Computed values

MACE-MPA-0 (machine-learned potential) run on ordered Zr2As0.5P0.5 (Imma, #74) finished: formation energy = -0.93 eV per atom
MS2 run on AlB2-type vanadium diboride (P6/mmm, #191) finished: formation energy = -0.69 eV per atom; vs experiment: formation enthalpy -203.9 kJ/mol (hexagonal)
MS-PBEl run on Pt4Zn (I4/m, #87) finished: formation energy = -0.22 eV per atom
HSE run on ZnYGaSn (Pmmm, #47) (remark: doubtful: it includes the strain energy of another functional's geometry) finished: formation energy = -0.49 eV per atom
vdW-DF-cx run on La2Ni (I4/mcm, #140) finished: formation energy = -0.10 eV per atom
HSE run on ordered Mg0.25Cd0.5Zn0.25O (R3m, #160) finished: formation energy = -1.51 eV per atom
r2SCAN+D3(BJ) run on TiPt2S2Se4 (P3m1, #156) finished: formation energy = -0.77 eV per atom
optB86b-vdW run on TiWAlC (P-3m1, #164) finished: formation energy = -0.42 eV per atom
r2SCAN+SOC run on Cs2MgPbS4 (I-42m) finished: formation energy = -1.08 eV per atom
r2SCAN+rVV10 run on La2CuAl7 (P4mm, #99) finished: formation energy = -0.46 eV per atom
vdW-DF-cx run on Y2B3C (Imm2, #44) (remark: doubtful: it includes the strain energy of another functional's geometry) finished: formation energy = -0.62 eV per atom
AM05 run on Ag2TeF6 (P-31m) finished: formation energy = -1.53 eV per atom
rVV10 run on ZnPb2I6 (C2/m, #12) finished: formation energy = -0.90 eV per atom
r²SCAN run on BaNiSnSb (Cmcm, #63) finished: formation energy = -0.63 eV per atom
PET-OMat-S (machine-learned potential) run on MgRh2 (Fd-3m, #227) finished: formation energy = -0.26 eV per atom
r²SCAN run on Hf2ZrC3 (I4/mmm, #139) finished: formation energy = -1.11 eV per atom